{"formula": "Si dangling bond (backed by three O) with Al in place of the Si near the interface of SiO2 on Si0.5Ge0.5(001) strained to Si", "case": "3.2 Å into the a-SiO2 from interface 2", "xc": "HISS", "remark": "one site in one model; shallow levels aren't counted", "stable charge state for EF from EV to EC in Si0.5Ge0.5 [e]": 0.00}